First-principles data

r²SCAN gives Ga4Zn2ZrHf (I4/mmm, no. 139) (+0.5% biaxial strain in the (110) plane) a perpendicular strain ε⊥ along the (110) normal of -0.292 %. HSE06 gives BaSr2AlO4F (I4/mcm) (-1.6% biaxial strain in the (110) plane) a perpendicular strain ε⊥ along the (110) normal of 1.146 %.